Simulation summary

Crystal; Space group; System; Method; Remark; Dissolution energy of Cr with elemental bulk Cr and Ni as reference states [eV]
Ni2 Si1; Pnma; Cr_{Ni}, most stable of the symmetry-inequivalent sites; DFT-r2SCAN; not checked against measurements; 0.89